DFT results

Q: What does r2SCAN on HSE06 geometries give for Ti on Hf's site next to interstitial H in HfO2 (Pca21) (charge +2, spin 1/2, about C1 symmetry, nucleus: Hf with 7 O at 2.03 to 2.23 Å, 3.17 Å from the atom with the most spin) (remark: the electron may be partly the host's own)?
A: The Voronoi atomic spin population ρ is -0.005 electrons.

Q: What does hybrid DFT (HSE06) give for the complex formed by tungsten replacing hafnium and yttrium replacing hafnium in HfZrO4 (HZO) (#7) (polar orthorhombic phase, Hf and Zr in alternate (001) planes, charge 0, spin 1/2, about C1 symmetry, nucleus: Hf with 7 O at 2.08 to 2.22 Å, 3.75 Å from the atom with the most spin)?
A: The Voronoi atomic spin population ρ is 0.002 electrons and the N_d↑ − N_d↓ in the atom's PAW sphere is 0.002 electrons.

Task: estimate the r2SCAN on HSE06 geometries result for the complex formed by tungsten replacing indium and a vacancy on the gallium sublattice in InGaZnO4 (IGZO) (#10) (Ga and Zn ordered in rows, charge -1, spin 1/2, on the In site with 6 O at a mean 2.19 Å, about C1 symmetry, nucleus: W with 6 O at 1.80 to 2.10 Å, part of the defect and with the most spin) (remark: sensitive to the k-mesh).
Answer: Voronoi atomic spin population ρ 0.750 electrons

Q: What does r2SCAN on HSE06 geometries give for a tungsten interstitial defect in GaN (gallium nitride) (charge +1, spin 1/2, about Cs symmetry, nucleus: Ga with 4 N at 1.93 to 1.96 Å, 4.01 Å from the atom with the most spin, mean of 2 alike)?
A: The Voronoi atomic spin population ρ is 0.002 electrons.

Q: What does DD-PBE0 on HSE06 geometries give for the complex formed by lithium replacing gallium and sulfur replacing oxygen in monoclinic gallium oxide (charge +1, spin 1/2, on the Ga site with 4 O at a mean 1.84 Å and the O site with 3 Ga at a mean 1.91 Å, about C1 symmetry, nucleus: Ga with 5 O at 1.93 to 2.07 Å and 1 S at 2.38 Å, 2.38 Å from the atom with the most spin) (remark: this charge is never the stable one)?
A: The Voronoi atomic spin population ρ is -0.003 electrons.

Q: What does PBEsol on HSE06 geometries give for Ta on Al's site in wurtzite AlN (P63mc) (charge -1, spin 3/2, about Cs symmetry, nucleus: Al with 4 N at 1.85 to 1.91 Å, 5.25 Å from the atom with the most spin) (remark: sensitive to the k-mesh)?
A: The Voronoi atomic spin population ρ is 0.016 electrons.

Task: estimate the PBEsol on HSE06 geometries result for the complex formed by nitrogen replacing arsenic and tin replacing gallium in GaAs (gallium arsenide) (charge 0, spin 1/2, about C3v symmetry, nucleus: Ga with 4 As at 2.45 to 2.46 Å, 6.47 Å from the atom with the most spin, mean of 3 alike) (remark: a mean over unlike nuclei or directions).
Answer: Voronoi atomic spin population ρ 0.019 electrons

Q: What does PBEsol on HSE06 geometries give for the complex formed by hafnium replacing lanthanum and strontium replacing lanthanum in hexagonal lanthanum oxide (#164) (charge +1, spin 1/2, about C1 symmetry, nucleus: La with 7 O at 2.34 to 2.77 Å, 2.67 Å from the atom with the most spin) (remark: a lower, rearranged state exists)?
A: The Voronoi atomic spin population ρ is -0.003 electrons.